First-principles data

crystal & space group & case & method & remark & result \\
\hline
UMoB4 & Cmmm & Hf(U), 1 of 4 replaced & DFT (r2SCAN) & doubtful & net spin magnetization integrated over the cell 4.199 μ_B \\
FeB & Cmcm & Rh(Fe), 1 of 12 replaced & PBEsol+DMFT & - & maximum dynamically screened moment of a d shell in the paramagnetic state 1.123 μ_B; largest instantaneous d-shell magnetic moment 1.950 μ_B \\
Ga4NPAs2 & Pmm2 & O(N), 1 of 4 replaced & DFT (r2SCAN) & - & lattice constant a 3.846 Å; lattice constant b 7.582 Å; lattice constant c 5.247 Å; average nearest-neighbor distance at the 4-coordinate dopant site 2.302 Å; lattice volume change on a per-atom basis 1.466 % \\
In4NPAs2 & Pmm2 & Al(In) (next to 1 N), 1 of 16 replaced & HSEsol & - & calculated E_gap (HOMO-LUMO) 0.000 eV \\
Ti2Ru & P4/mmm & neutral Vac(Ti) (13-fold site), 24-site supercell & DFT (r2SCAN) & - & mean radial displacement of the defect's first coordination shell (positive outward) 0.016 Å; max. displacement of host atoms 0.090 Å \\
In3GaAl3P7 & R3m & Hg substituting for In (site 1 of 3), 1 in 9 & SOGGA & - & energy of substitution 1.16 eV \\
HfZr5Ru4 & P4/mmm & (110) surface, 6.9 Å film & TASK & - & work function Φ 3.82 eV \\
Ag3In4Sn & P3m1 & Pb(Sn), 1 of 4 replaced & DFT-PBEsol & - & N(E) within ~0.4 eV of E_F 0.366 states/eV per atom \\
B2 RuAl & Pm-3m & - & optB86b-vdW & - & N(E) within ~0.4 eV of E_F 0.767 states/eV per atom \\
ordered Hf0.5Zr3.5V3Fe3W2 & R3m & - & DFT (r2SCAN) & - & magnetic moment 0.36 μ_B/atom \\
Zr2AuZn & P4/mmm & (110) slab, 8.7-Å-thick slab & DFT (r2SCAN) & - & average nearest-neighbor distance ⟨d_NN⟩ 2.859 Å; slab thickness between the outermost nuclei 6.598 Å; shortest nearest-neighbor distance 2.832 Å \\
Ba2TlPCl2 & P-6m2 & (11-20) slab, 4.4-Å-thick slab & PBE0@PBE & - & valence band maximum below the vacuum level 3.72 eV \\
PdNi5Se8 & I-4m2 & neutral Vac(Ni) (4-fold site), 28-atom supercell, referenced to the pure elements & PET-OMat-S (machine-learned potential) & - & defect formation enthalpy ΔH_f 0.60 eV \\
Sr2In3Bi2 & C2/m & (100) slab, 11.2-Å-thick slab & TM & - & N(E) within ~0.2 eV of E_F 0.525 states/eV per atom \\
Hf4C2SO & C2/m & - & DFT (r2SCAN) & - & V/N 13.5 A^3/atom \\
InSnBr3 & R-3 & (0001) slab, 14.2-Å-thick slab & hybrid DFT (HSE06) & - & electron affinity χ 2.45 eV \\
MnCoSn4 & - & film, in (100) orientation,, roughly 10 angstroms thick & hybrid DFT (HSE06) & - & calculated bandgap energy 0.00 eV \\
MoCr4Pt & F-43m & - & DFT (r2SCAN) & - & N(E) within ~0.4 eV of E_F 0.907 states/eV per atom \\
Sc5Co2Te & Fmmm & - & hybrid DFT (HSE06) & - & N(E) within ~0.4 eV of E_F 0.623 states/eV per atom \\
Sr2Zn3Al4Si & P-4m2 & neutral Zn(i), 30-site supercell & hybrid DFT (HSE06) & - & N(E) within ~0.4 eV of E_F 0.255 states/eV per atom \\
TiCo2Al2 & I4mm & - & DFT-PBEsol & - & formation energy per atom -0.51 eV per atom \\
Mg3Sc2Au2Zn & P-4m2 & Ga substituting for Zn, 1 in 4 & DFT (r2SCAN) & - & energy of substitution -0.40 eV \\
UWB4 & Cmmm & Zr substituting for U, 1 in 4 & DFT (r2SCAN) & - & N(E) within ~0.4 eV of E_F 0.439 states/eV per atom; spin polarization near E_F 23.37 %; maximum spin magnetic moment on a single atom 1.724 μ_B \\
δ-FeAl3Si2 & Pbcn & Co(Fe), 1 of 4 replaced & DFT-PBEsol & - & N(E) within ~0.4 eV of E_F 0.244 states/eV per atom \\
Ti4InGeN2 & P-6m2 & - & DFT-PBEsol & - & minimum optical phonon frequency ω_min at the Γ point (imaginary modes negative) 76.42 cm-1 \\
L21 NbNi2Sn & - & (110) slab, 13.0-Å-thick slab & PET-OMat-S (machine-learned potential) & - & γ_surf 1.28 J m⁻² \\
ordered Hf1.5Ti0.5BiP & P3m1 & (11-20) slab, 9.4-Å-thick slab & hybrid DFT (HSE06) & - & work function Φ 4.19 eV \\
Fe2RhPd & P4/mmm & neutral Vac(Pd), 32-atom supercell, referenced to the pure elements & DFT-PBEsol & - & defect formation enthalpy ΔH_f 2.30 eV \\
K2NaInSb2 & Cmce & Ga(In), 1 of 4 replaced & DFT (r2SCAN) & - & calculated widest DOS gap near the Fermi level E_F 1.004 eV; calculated E_gap (HOMO-LUMO) 1.004 eV \\
MgCd5STe5 & P3m1 & Cl(S), 1 of 4 replaced & DFT (r2SCAN) & doubtful: the moment doesn't fit the electron count, so bands are partly filled on this k-mesh & calculated widest DOS gap near the Fermi level E_F 0.825 eV; calculated E_gap (HOMO-LUMO) 0.000 eV \\
MnZnF4 & P21/c & (010) slab, 9.6-Å-thick slab & hybrid DFT (HSE06) & not the ground state & γ_surf 0.50 J m⁻² \\
Fr2ScAgCl6 & Fm-3m & (110) slab, 11.0-Å-thick slab & PET-MAD-S 1.6+D3(BJ) (machine-learned potential) & - & γ_surf 0.35 J m⁻² \\